When Ag2AlBr6Cl2Ga [P1, no. 1] is calculated with r²SCAN (remark: doubtful), the orientationally averaged effective hole mass (harmonic average) is 2.505 mₑ.

We ran LDA on Ga2Se5 (gallium selenide) [C2/m, no. 12] and found that its orientationally averaged effective hole mass (harmonic average) is 0.679 mₑ.

When IO2PbSb [P2_1/m, no. 11] is calculated with PBEsol+D3(BJ), the orientationally averaged effective hole mass (harmonic average) is 1.140 mₑ.

When Ba2S3SiTe [Cc, no. 9] is calculated with LDA (remark: doubtful), the orientationally averaged effective hole mass (harmonic average) is 0.578 mₑ.

When Al3AsGaPSb2 [Cm, no. 8] is calculated with LDA, the orientationally averaged effective hole mass (harmonic average) is 0.180 mₑ, the Hill-averaged shear modulus G_H is 38.47 GPa, the E_VRH is 96.72 GPa, the Γ-point frequency of the computational cell's topmost phonon branch is 415.7 cm⁻¹, the Poisson's ratio (Hill) is 0.257 and the Vickers hardness predicted by an empirical model is 5.810 GPa.

We ran r2SCAN+SOC on CdS2Te2Zn3 [P3m1, no. 156] and found that its orientationally averaged effective hole mass (harmonic average) is 0.235 mₑ.

When Br5Fr2NbSe [I4mm, no. 107] is calculated with r²SCAN (remark: doubtful), the orientationally averaged effective hole mass (harmonic average) is 1.822 mₑ.

When lanthanum yttrium oxide [C2/m, no. 12] is calculated with MS-PBEl, the orientationally averaged effective hole mass (harmonic average) is 1.995 mₑ.

We ran GGA-PBEsol on PbHg4Se5 [Imm2] and found that its orientationally averaged effective hole mass (harmonic average) is 1.704 mₑ.

When MgO6Si2Zn [C2/c, no. 15] is calculated with r²SCAN (remark: doubtful), the orientationally averaged effective hole mass (harmonic average) is 4.721 mₑ.

We ran LDA on CaMg5P4 (calcium magnesium phosphide) [P-3m1, no. 164] and found that its orientationally averaged effective hole mass (harmonic average) is 0.308 mₑ.

We ran rev-vdW-DF2 on Hf2ZrTiS8 (hafnium zirconium titanium sulfide) [Pm, no. 6] and found that its orientationally averaged effective hole mass (harmonic average) is 0.644 mₑ.

We ran mTASK on ZnCdSn2O6 (zinc cadmium tin oxide) [R3, no. 146] and found that its orientationally averaged effective hole mass (harmonic average) is 2.030 mₑ.

When CdHg3S2Te2 [Amm2, no. 38] is calculated with HSE (remark: doubtful: the gap is so narrow that the bands may be inverted), the orientationally averaged effective hole mass (harmonic average) is 0.075 mₑ.

When Hf3S5Te [P31m, no. 157] is calculated with LDA (remark: doubtful), the orientationally averaged effective hole mass (harmonic average) is 0.343 mₑ.

We ran SOGGA11 on Mg4BiSbP2O12 [Amm2] and found that its orientationally averaged effective hole mass (harmonic average) is 4.822 mₑ and its mixing energy relative to Mg2BiPO6 and Mg2SbPO6 in the Cmcm structure is -0.829 meV per atom.

When rock-salt MgSe [Fm-3m] is calculated with GGA-PBEsol, the orientationally averaged effective hole mass (harmonic average) is 0.344 mₑ, the Hill-averaged shear modulus G_H is 44.33 GPa, the E_VRH is 108.3 GPa, the C11 is 126.7 GPa, the C12 is 33.87 GPa and the C44 is 42.99 GPa.

When rubidium calcium hydride [Pm-3m, no. 221] is calculated with LDA, the orientationally averaged effective hole mass (harmonic average) is 1.115 mₑ, the Hill-averaged shear modulus G_H is 21.69 GPa, the E_VRH is 52.13 GPa, the C11 is 64.58 GPa, the C12 is 11.45 GPa and the C44 is 18.93 GPa.

When Pb4Sn2S2TeSe3 [Amm2] is calculated with r²SCAN, the orientationally averaged effective hole mass (harmonic average) is 0.361 mₑ.

When CdMg3S3Te3Zn2 [Pm, no. 6] is calculated with GGA-PBEsol, the orientationally averaged effective hole mass (harmonic average) is 0.404 mₑ and the mixing energy relative to Mg3CdZn2S6 and Mg3CdZn2Te6 in the R3m structure is 40.68 meV per atom.

We ran r²SCAN on Cd2Zn3S4Se [I-4m2] and found that its orientationally averaged effective hole mass (harmonic average) is 0.375 mₑ.

We ran N12 on ScInN2 (scandium indium nitride) [P3m1, no. 156] and found that its orientationally averaged effective hole mass (harmonic average) is 0.545 mₑ.

When a sheet of GaS [C2/m] (2 layers) is calculated with rVV10 (remark: doubtful), the orientationally averaged effective hole mass (harmonic average) is 2.061 mₑ.

We ran GGA-PBEsol on RbIn4I5 (rubidium indium iodide) [I4/m, no. 87] and found that its orientationally averaged effective hole mass (harmonic average) is 0.453 mₑ, its Hill-averaged shear modulus G_H is 6.05 GPa, its E_VRH is 16.17 GPa, its C11 is 36.00 GPa and its C12 is 9.74 GPa.